SCAN predicts that CoSbP (P2_1/c) (remark: doubtful: it includes the strain energy of another functional's geometry) has a formation energy of -0.3 eV/atom.

GGA-PBEsol gives a neutral O vacancy (next to 2 Fe) in BaLa4FeCu4O13 (P4/m) (46-atom cell) (remark: doubtful) a total magnetization of the cell of 7.258 Bohr magnetons.

PET-OMAD-S (machine-learned potential) predicts that Zn2GeSe4 (I-42d) has a volume of 23 Å^3/atom.

GGA-PBEsol gives zinc substituting for titanium (ZnTi) in pseudobrookite-type MgTi2O5 (1 in 12) a total magnetization of the cell of 2 Bohr magnetons and a maximum spin magnetic moment on a single atom of 0.400 Bohr magnetons.

GGA-PBEsol gives a slab model of the (10-10) surface of ScPd2Sn (about 12 Å thick (on the ordered crystal's own axes), with Pt for the outermost Pd) a DOS near EF (about ±0.2 eV) of 0.668 states/eV per atom.

HSE06 predicts that Ag5Sn (C2/m) (remark: doubtful: it includes the strain energy of another functional's geometry) has a formation energy of 0.0 eV/atom.

r²SCAN predicts that gallium substituting for germanium (GaGe) in wurtzite-stannite Cu2HgGeS4 (1 in 4) has a substitution energy of -0.8 eV.

GGA-PBEsol gives an InSn(110) slab (I4_1/amd) (8.6 Å film) a specific surface energy of 0.5 J m-2.

r²SCAN predicts that a neutral Si interstitial in Y8SiTe3Se3 (R-3m) (30-atom cell) has a DOS near EF (about ±0.4 eV) of 0.404 states/eV per atom.

HSE06 gives Ge substituting for Al (site 2 of 3) in Ga2Al3N2P3 (P1) (1 in 9) a calculated widest gap in the density of states around EF of 0.350 eV and a calculated occupied-unoccupied gap of 0.000 eV.

vdW-DF3-opt1 gives YScO4 (Cm) a calculated minimum vertical band gap of 3.663 eV.

AM05 predicts that gallium substituting for arsenic (GaAs) (next to 6 Nb) in TaNbCAs (P-6m2) (1 in 8) (remark: doubtful: it includes the strain energy of another functional's geometry) has a substitution energy of 0.6 eV.

HSE06 predicts that the (11-20) surface of NaF3 (R-3m) (3.7 Å film) has a specific surface energy of 0.2 J m-2.

r²SCAN gives MoBiF6 (R-3) an electron band mass of 0.83 m_0.

HSE06 gives sodium substituting for calcium (NaCa) (8-fold site) in Ca2Ir2GaSi (P4mm) (1 in 8) a DOS near EF (about ±0.4 eV) of 0.298 states/eV per atom.

r2SCAN+D3(BJ) gives Hf2Zr2SnS10 (P-1) a lattice parameter along the a axis of 3.648 Å, a b of 5.889 Å and a cell length c of 15.98 Å.